NaLiH4N2 [Fdd2], (010) surface, 6.3 Å film by DFT (PBE) → E_vac − E_CBM 1.49 eV
(11-20)-oriented rhombohedral CaGa2Sb2 surface [R-3m], 4.4 Å slab by rSCAN → E_vac − E_CBM 3.48 eV
ordered GaAs0.5Sb0.5, (11-20)-oriented film, slab thickness ca. 8 Å, Miller indices {110} in the underlying cubic lattice, P substitution at the outermost As positions by HSEsol → E_vac − E_CBM 3.86 eV
trigonal ordered In0.5Ga0.5Se [P-3m1], 2D form, 2-layer-thick film by DFT-LDA → E_vac − E_CBM 4.54 eV
(11-20)-oriented rhombohedral ordered PbS0.8Se0.2 surface [R-3m], 8.6 Å slab by r2SCAN meta-GGA → E_vac − E_CBM 3.25 eV
(11-20)-oriented trigonal In2AlSb3 surface [P3m1], 6.8 Å slab by DFT (PBEsol) → E_vac − E_CBM 4.64 eV
indium nitride, (110)-oriented film, ~8 Å thick, outermost In replaced by Sc by DFT (PBE) → E_vac − E_CBM 3.53 eV
In4TeSeS2 [Pm], sheet, 1 layer by r²SCAN+D3(BJ) (remark: doubtful) → E_vac − E_CBM 4.07 eV
orthorhombic palladium disulfide, 2D form, 1-layer by DFT-LDA → E_vac − E_CBM 4.60 eV
silicon phosphide, 2D form by r²SCAN+D3(BJ) → E_vac − E_CBM 3.95 eV
(11-20)-oriented rhombohedral Pb5S3SeTe surface [R3m], 8.6 Å slab by PW91 → E_vac − E_CBM 3.38 eV
(010)-oriented orthorhombic SnSi2Ge3 surface [Imm2], slab thickness 18.2 Å, H-passivated by DFT-LDA → E_vac − E_CBM 3.49 eV
(110)-oriented thortveitite-type cadmium pyrovanadate surface, 11.1 Å slab by DFT (PBE) → E_vac − E_CBM 4.59 eV
2H-cadmium iodide [P-3m1], 2D form, 4-layer-thick film by PBEsol+D3(BJ) → E_vac − E_CBM 3.77 eV
(010)-oriented monoclinic ordered GeS0.2Te0.8 surface [Cm], 8.3 Å slab by DFT (PBE) → E_vac − E_CBM 4.01 eV
(0001)-oriented rhombohedral GaAlO3 surface [R-3], 13.3 Å slab by DFT (PBEsol) → E_vac − E_CBM 2.90 eV